We ran r2SCAN+rVV10 on Ba,Ta co-doped antipolar orthorhombic Pbca ZrO2 with 6.25% Ba and 12.5% Ta on the cation sites (zero external stress, random alloy modelled by one Zr26Ta4Ba2O64 SQS) and found that its mean atomic charge of Ta from Bader analysis is 3.02 e, its mean atomic charge of Zr from Bader analysis is 2.68 e, its mean atomic charge of Ba from Bader analysis is 1.54 e and its mean atomic charge of O from Bader analysis is -1.33 e.